DFT results

* Cs2CaZn2Se3S [Cm]: DFT-HSE06 mean S NN distance 2.441 Å, mean Se NN distance 2.455 Å
* UNi2Ge2 [I4/mmm, #139]: DFT-PBEsol electronic DOS in a window of about ±0.4 eV centered on the Fermi energy 1.663 states/eV per atom, highest spin moment of any atom 1.795 μ_B
* (110) Fe5Co2Pt2Ni surface [P4mm, #99], t_film = 3.8 Å: DFT-PBEsol electronic DOS in a window of about ±0.2 eV centered on the Fermi energy 0.882 states/eV per atom, spin polarization near EF -54.80 %, highest spin moment of any atom 3.096 μ_B
* AcLaS4 [Cm, #8]: v2-sregTM CBM effective mass 0.62 m0
* In5Bi [R32]: DFT-PBEsol lattice parameter along the a axis 5.709 Å, cell length c 17.04 Å
* ordered In0.125Ga0.625Al0.25P [Pm, #6], neutral Al_{Ga} defect (site 1 of 5), 32-atom simulation cell: M06-SX computed width of the largest electronic gap close to EF 2.178 eV, computed energy separation between the highest filled and lowest empty states 2.178 eV
* (11-20) RbScTe2 surface [R-3m, #166], t_film = 4.3 Å: DFT-PBEsol E_vac − E_CBM 3.06 eV
* (10-10) NbNi2 surface [P6_3/mmc, #194], t_film = 4.1 Å: BEEF-vdW computed band-gap energy 0.00 eV
* HfMoN2 [P-6m2]: TM electronic DOS in a window of about ±0.4 eV centered on the Fermi energy 0.451 states/eV per atom
* SiGe [Pnnm]: WC (remark: doubtful: it includes the strain energy of another functional's geometry) E_form 0.01 eV/atom
* orthorhombic Sb2Se3, sheet, thickness of 2 layers: rev-vdW-DF2 ⟨dNN⟩ 2.686 Å, thickness between the outermost atoms 11.35 Å, avg. interlayer spacing 6.056 Å
* W3MoRu12 [Pmm2], neutral Ru vacancy (site 5 of 8), 32-atom cell, from the pure elements: r2SCAN+SOC (remark: doubtful: it includes the strain energy of another functional's geometry) formation energy E_f 2.73 eV
* MgMo4Ir5 [P4/mmm, #123], neutral V_{Mg} defect, 40-atom simulation cell: DFT-PBEsol electronic DOS in a window of about ±0.4 eV centered on the Fermi energy 0.709 states/eV per atom
* TaMoS4 [R3m, #160], neutral V_{S} defect (site 4 of 4), 24-atom supercell, referenced to the pure elements: r2SCAN+D3(BJ)-ATM+SOC formation energy E_f 3.56 eV
* Y4P3Se [I4/mmm, #139]: HISS electronic DOS in a window of about ±0.4 eV centered on the Fermi energy 0.192 states/eV per atom
* (001) Sc5S2 surface [C2/c, #15], t_film = 12.4 Å: HISS computed band-gap energy 0.00 eV